Computed values

Q: What does RPBE//r2SCAN+rVV10 give for the reaction Ge-H* + AlMe3 → Ge-Me* + AlHMe2 (ligand's swap with surface hydrogen) on Ge(100)-(2×1), with one H on each dimer atom (1.28 nm² cell) (remark: not checked against measurements)?
A: The forward reaction barrier from the adsorbed state is 1.03 eV, the apparent activation energy (TS relative to the separated reactants) is 1.32 eV, the ΔE‡_rev (adsorbed products) is 0.78 eV and the overall activation energy, largest rise from any state to a later one, with desorption included is 1.32 eV.

Q: What does r2SCAN+rVV10 give for the reaction OH* + AcOH → OAc* + H2O (surface group's replacement) on (101) surface of α-cristobalite SiO<sub>2</sub> with 4.9 Q³ silanols per nm² (1.63 nm² supercell) (remark: not checked against measurements)?
A: The barrier height ΔE‡ referenced to the adsorbed reactant state is 1.19 eV, the ΔE‡ relative to separated reactants is 0.21 eV and the ΔE‡_rev (adsorbed products → TS) is 0.72 eV.